{"formula": "SrMg2Pd", "sg": "Cmcm", "xc": "r2SCAN", "free-carrier plasma energy without interband screening [eV]": 4.53, "minimum principal-axis bare plasma energy ħω_p,min [eV]": 3.52, "lowest plasmon excitation energy [eV]": 8.95, "Q_LSP (−ε′/ε″) at 633 nm": 1.4, "solar absorptance αs (opaque) [%]": 28, "luminous transmittance of a 10 nm thick film [%]": 45}
{"formula": "BaSrMg10", "sg": "Pmmm", "xc": "r2SCAN", "ρλ figure of merit along the worst transport axis [×10⁻¹⁶ Ω m²]": 19.9}
{"formula": "La2HfRh3As4", "sg": "P-4m2", "xc": "r2SCAN", "average atomic basin volume of lanthanum from Bader analysis [Å3]": 21.4, "average atomic basin volume of hafnium from Bader analysis [Å3]": 15.4, "average atomic basin volume of rhodium from Bader analysis [Å3]": 19.6, "average atomic basin volume of arsenic from Bader analysis [Å3]": 19.9}
{"formula": "C7H8ClNO3S", "sg": "Cc", "xc": "HSE06", "calculated minimum direct energy gap [eV]": 5.16, "calculated band gap including spin-orbit coupling [eV]": 5.10}
{"formula": "CaLaAuTe3", "sg": "Cmcm", "xc": "r2SCAN+rVV10", "me* along a [m_e]": 0.40, "me* along b [m_e]": 0.68, "electron effective mass along c [m_e]": 0.99}
{"formula": "AuAlSe2", "sg": "Ibam", "xc": "r2SCAN+rVV10", "intralayer electron effective mass [m_e]": 0.35, "density of states effective mass for electrons [m_e]": 0.49, "effective DOS Nc (T = 300 K) [cm^-3]": 8.5e+18, "CB1–CB2 separation [eV]": 0.06, "effective hole mass [m_e]": 0.32, "in-plane hole effective mass m*h,∥ [m_e]": 0.27}
{"formula": "Li3TbBi2S6", "sg": "C2/m", "xc": "r2SCAN shifted to the HSE06 gap", "remark": "4f levels left out", "direct absorption onset at α = 1 μm⁻¹ [eV]": 3.15, "calculated E_onset − Eg [eV]": 0.52, "direct absorption onset at α = 10 μm⁻¹ [eV]": 3.32, "α at 589 nm (direct transitions only) [per μm]": 0.00, "ideal PCE at 0.5 μm absorber thickness (direct transitions only) [%]": 2.9}
{"formula": "C6H4Ag2AsNO6", "sg": "P21", "xc": "r2SCAN+rVV10", "hole density-of-states effective mass [m_e]": 3.5, "valence band effective density of states Nv at room temperature [cm^-3]": 1.6e+20, "valence-band separation Ev1 − Ev2 [eV]": 0.00}